First-principles data

| Formula | Symmetry | System | Functional | Result | lab value |
|---|---|---|---|---|---|
| Co₂MnGe | Fm3̄m | tin on the manganese site (Sn_Mn), 1 in 8 | DFT (PBEsol) | lattice constant a 5.699 Å; mean distance from the doped site to its 8 nearest neighbours 2.506 Å; change in volume per atom 2.474 % | - |
| Pd5Sn | Cmmm | - | DFT (r2SCAN) | lattice constant a 4.063 Å; lattice constant b 11.42 Å; lattice constant c 4.041 Å; density 11.53 g/cm³; mean distance to the nearest neighbour 2.773 Å; shortest distance between two atoms 2.773 Å | - |
| LaPt2Zn2 | I4/mmm | Ga substituting for Zn, 25% Ga | DFT (r2SCAN) | lattice constant a 4.085 Å; mean distance from the doped site to its 8 nearest neighbours 2.717 Å; change in volume per atom 0.557 % | - |
| 413 MAX phase AlTi₄N₃ | - | gold on the aluminum site (Au_Al), 25% Au | DFT (r2SCAN) | lattice constant a 2.989 Å; lattice constant c 23.41 Å; mean distance from the doped site to its 12 nearest neighbours 2.917 Å; change in volume per atom 0.298 % | - |
| GaCoFeRu | F4̄3m | palladium on the cobalt site (Pd_Co), 1 in 8 | DFT (r2SCAN) | lattice constant a 5.868 Å; mean distance from the doped site to its 8 nearest neighbours 2.598 Å; change in volume per atom 1.162 % | - |
| CaH₂PbO₂Br₂ | Cm | iodine on the bromine site (I_Br) (site 2 of 2), 1 in 8 | DFT (r2SCAN) | lattice constant a 11.63 Å; lattice constant b 3.962 Å; lattice constant c 7.392 Å; mean distance from the doped site to its 2 nearest neighbours 2.813 Å; change in volume per atom 1.962 % | - |
| Cu2CdSiSe4 | I-42m | S substituting for Se, 1 in 16 | DFT (r2SCAN) | lattice constant a 5.723 Å; lattice constant c 10.85 Å; mean distance from the doped site to its 4 nearest neighbours 2.335 Å; change in volume per atom -0.950 % | - |
| La5AgSn2 | I4/mmm | - | DFT (r2SCAN) | lattice constant a 7.283 Å; lattice constant c 9.237 Å | - |
| rhombohedral Sb | R3̄m | substitutional yttrium dopant (Y_Sb), 3.12% Y | DFT (r2SCAN) | lattice constant a 4.344 Å; lattice constant c 11.53 Å; mean distance from the doped site to its 6 nearest neighbours 3.166 Å; change in volume per atom -0.560 % | - |
| BiSn₈Ba₃ | P3m1 | lead on the tin site (Pb_Sn) (next to 6 Sn), 12.5% Pb | DFT (r2SCAN) | lattice constant a 6.527 Å; lattice constant c 10.87 Å; mean distance from the doped site to its 6 nearest neighbours 3.310 Å; change in volume per atom 1.556 % | - |
| SnCoCuS₄ | Imma | - | DFT (r2SCAN) | lattice constant a 7.004 Å; lattice constant b 7.137 Å; lattice constant c 9.985 Å | - |
| PbMgKCs | Ama2 | - | DFT (r2SCAN) | lattice constant a 6.792 Å; lattice constant b 9.066 Å; lattice constant c 11.69 Å | - |
| B2 NpTe | - | - | DFT (PBEsol) | lattice constant a 3.695 Å | - |
| Sn₂Cu₃Pd₃ | Pmmm | - | DFT (PBEsol) | lattice constant a 3.933 Å; lattice constant b 3.840 Å; lattice constant c 7.820 Å; density 10.51 g/cm³; mean distance to the nearest neighbour 2.711 Å; mean distance from Pd to its 12 nearest neighbours 2.763 Å | - |
| CdNb2O6 | P-31m | - | DFT (r2SCAN) | lattice constant a 5.275 Å; lattice constant c 4.764 Å; density 5.701 g/cm³; mean distance to the nearest neighbour 2.027 Å; mean distance from Cd to its 6 nearest neighbours 2.337 Å | CdNb2O6 (Pbcn): density 5.93 g/cm³ (single crystal, 290 K) |
| Pt₃Ti₃GeSi₂ | Imm2 | vanadium on the titanium site (site 1 of 2), 1 in 12 | DFT (r2SCAN) | lattice constant a 4.169 Å; lattice constant b 12.51 Å; lattice constant c 5.875 Å; mean distance from the doped site to its 4 nearest neighbours 2.536 Å; change in volume per atom -0.222 % | - |
| ZnSe | R3m | - | DFT (r2SCAN) | lattice constant a 4.003 Å; lattice constant c 39.34 Å | - |
| Hg₃SnSe₄ | I4̄2m | indium on the mercury site (In_Hg) (site 2 of 2), 1 in 12 | DFT (r2SCAN) | lattice constant a 6.185 Å; lattice constant c 13.02 Å; mean distance from the doped site to its 4 nearest neighbours 2.611 Å; change in volume per atom -1.371 % | - |
| ZnRhRuTi | P4mm | - | DFT (r2SCAN) | lattice constant a 3.057 Å; lattice constant c 5.946 Å; density 9.482 g/cm³; mean distance to the nearest neighbour 2.603 Å; shortest distance between two atoms 2.591 Å | - |
| Pt₃Sr | R3̄m | - | DFT (r2SCAN) | lattice constant a 5.487 Å; lattice constant c 26.61 Å | - |
| Sn₄IrNi₃La₂ | C222 | - | DFT (PBEsol) | lattice constant a 6.266 Å; lattice constant b 6.278 Å; lattice constant c 10.26 Å | - |
| MgZn3Se3Te | P3m1 | Bi substituting for Te, 1 in 4 | DFT (r2SCAN) | lattice constant a 4.120 Å; lattice constant c 13.69 Å; mean distance from the doped site to its 4 nearest neighbours 2.644 Å; change in volume per atom 0.251 % | - |
| MoW₃SSe₇ | Pm | - | r2SCAN+rVV10 | lattice constant a 5.689 Å; lattice constant b 3.285 Å; lattice constant c 13.07 Å | - |
| VTi₂Si₃ | Amm2 | - | DFT (r2SCAN) | lattice constant a 3.562 Å; lattice constant b 3.742 Å; lattice constant c 12.47 Å; density 4.613 g/cm³; mean distance to the nearest neighbour 2.588 Å; shortest distance between two atoms 2.584 Å | - |
| Sc2Pt4AlSi | Amm2 | - | DFT (r2SCAN) | lattice constant a 7.112 Å; lattice constant b 3.557 Å; lattice constant c 10.19 Å; density 11.92 g/cm³; mean distance to the nearest neighbour 2.574 Å; shortest distance between two atoms 2.474 Å | - |
| BeSiSb₂ | I4̄2d | - | DFT (r2SCAN) | lattice constant a 5.830 Å; lattice constant c 11.62 Å | - |
| PtCo₆Rh | P4/mmm | palladium on the platinum site (Pd_Pt), 1 in 4 | DFT (PBEsol) | lattice constant a 3.594 Å; lattice constant c 7.154 Å; mean distance from the doped site to its 12 nearest neighbours 2.543 Å; change in volume per atom -0.093 % | - |
| Al₄NiPtIr₂ | P4mm | zinc on the iridium site (Zn_Ir) (8-fold site), 1 in 8 | DFT (r2SCAN) | lattice constant a 2.931 Å; lattice constant c 12.44 Å; mean distance from the doped site to its 8 nearest neighbours 2.658 Å; change in volume per atom 0.723 % | - |
| Zn₃Au₂Ni | P4/mmm | - | DFT (r2SCAN) | lattice constant a 3.007 Å; lattice constant c 9.475 Å; density 12.57 g/cm³; mean distance to the nearest neighbour 2.611 Å; mean distance from Au to its 13 nearest neighbours 2.837 Å | - |
| Sn₂InPd₈ | Immm | - | DFT (r2SCAN) | lattice constant a 4.133 Å; lattice constant b 7.331 Å; lattice constant c 12.20 Å; density 10.82 g/cm³; mean distance to the nearest neighbour 2.716 Å; shortest distance between two atoms 2.681 Å | - |
| Co₂Ge₃O₈ | C2/m | - | hybrid DFT (HSE06) | lattice constant a 9.841 Å; lattice constant b 5.721 Å; lattice constant c 4.899 Å; density 5.678 g/cm³; mean distance to the nearest neighbour 1.888 Å; β of the conventional cell 100.5 ° | Co2Ge3O8 (ordered spinel, P4332): density 5.51 g/cm³ (X-ray density) |
| BeNaSb | P4/nmm | - | hybrid DFT (HSE06) | lattice constant a 4.187 Å; lattice constant c 7.285 Å; density 3.997 g/cm³; mean distance to the nearest neighbour 2.753 Å; mean distance from Na to its 9 nearest neighbours 3.228 Å | BeNaSb (Ni2In type, P63/mmc): density 3.71 g/cm³ (directly measured density) |